Q: What does MACE-MPA-0 (machine-learned potential) give for Ni2PtPdHf4Si4 (Pm)?
A: The bulk modulus is 160 GPa.

Q: What does r2SCAN meta-GGA give for a (100) slab of Zn2MgSSe2 (I-4m2) (thickness t = 6.0 Å)?
A: The electron affinity is 3.4 eV.

Task: estimate the r2SCAN+rVV10 result for the point defect Re_Tc in TcAg2I6 (R-3) (1 of 4 replaced).
Answer: lattice constant a 7.281 Å, lattice constant c 19.45 Å, mean distance from the doped site to its 6 nearest neighbours 2.733 Å and change in volume per atom 4.582 %

Q: What does r2SCAN meta-GGA give for a (001) slab of Ni2Co (parent-cubic {111} orientation, thickness of about 12 Å, with replacement of the outermost nickel by platinum)?
A: The density of states within about 0.2 eV of the Fermi level is 0.886 states/eV per atom, the spin polarisation near the Fermi level is -65.59 % and the largest spin moment on one atom is 2.070 μB.

Task: estimate the vdW-DF-C09 result for the neutral point defect V_Ir in Ga2NiCo2IrFe2 (P-4m2) (32-atom simulation cell, with respect to the elemental phases) (remark: doubtful: it includes the strain energy of another functional's geometry).
Answer: defect formation energy 1.5 eV

Q: What does SOGGA give for TiWO4 (P2_12_12)?
A: The theoretical band gap is 0.0 eV.

Task: estimate the r2SCAN meta-GGA result for the point defect Sc_Ta in Cu3Au-type Ir3Ta (1 of 8 replaced).
Answer: density of states within about 0.4 eV of the Fermi level 0.415 states/eV per atom

Q: What does WC give for a (110) slab of Al5Ni2Co2Ru (P4mm) (thickness t = 4.1 Å)?
A: The work function is 4.6 eV.

Task: estimate the PET-OMat-S (machine-learned potential) result for the (101) surface of PdAuIn4 (P4/mmm) (11.1 Å film).
Answer: surface energy 0.5 J/m2

Q: What does HSE06 hybrid DFT give for a (100) slab of Ag2CaSiSe4 (I222) (thickness t = 10.6 Å)?
A: The ionization energy is 5.8 eV.

Q: What does SevenNet-l3i5 (machine-learned potential) give for SnV2HfS8 (Pm) (remark: doubtful: it includes the strain energy of another functional's geometry)?
A: The energy of formation is -0.9 eV/atom.

Task: estimate the r2SCAN meta-GGA result for SnVS2Se2 (Pm).
Answer: net moment 0.2 μB/atom

Task: estimate the DFT (PBEsol) result for CuRh5 (C2/m).
Answer: volume 13 Å³/atom

Task: estimate the r2SCAN meta-GGA result for CaH2F4 (Fddd).
Answer: theoretical widest gap near the Fermi level 8.640 eV and theoretical gap between filled and empty levels 8.640 eV

Task: estimate the DFT (PBEsol) result for the point defect Sb_Sn in Heusler SnPd2Tm (1 of 8 replaced).
Answer: substitution energy 0.0 eV

Q: What does DFT (PBEsol) give for AlAgAu2 (P4/mmm) (remark: without LO-TO splitting)?
A: The top optical phonon is 254 cm-1.

Task: estimate the r2SCAN meta-GGA result for a (010) slab of Al3NiCoIr (Amm2) (thickness t = 6.2 Å).
Answer: mean distance to the nearest neighbour 2.476 Å, distance between the film's outermost nuclei 4.238 Å and shortest distance between two atoms 2.426 Å

Task: estimate the r2SCAN meta-GGA result for a neutral Hf vacancy in Hf2RuSi2 (P4/mbm) (30-atom cell, from the pure elements).
Answer: defect formation energy 3.9 eV

Task: estimate the DFT-LDA result for a (100) slab of Co2HfB2 (I4/mmm) (thickness t = 3.4 Å).
Answer: work function 4.5 eV

Q: What does HSE06 hybrid DFT give for Mn substituting for Sn in IrSn2 (Fm-3m) (1 in 16)?
A: The density of states within about 0.4 eV of the Fermi level is 0.386 states/eV per atom, the spin polarisation near the Fermi level is 5.03 %, the net spin moment of the cell is 3.962 μB and the largest spin moment on one atom is 4.455 μB.

Q: What does HSE12 give for the (11-20) surface of Y3AsS2 (P-3m1) (7.9 Å film)?
A: The density of states within about 0.2 eV of the Fermi level is 0.374 states/eV per atom.

Task: estimate the rSCAN result for W8LaC9 (R3m) (far configuration).
Answer: density of states within about 0.4 eV of the Fermi level 0.352 states/eV per atom

Task: estimate the rVV10 result for SnW2TaS8 (Cm).
Answer: volume 20 Å³/atom

Task: estimate the vdW-DF2 result for a (100) slab of AlAu2Ca (Pnma) (thickness t = 7.5 Å) (remark: doubtful: it includes the strain energy of another functional's geometry).
Answer: surface energy 0.8 J/m2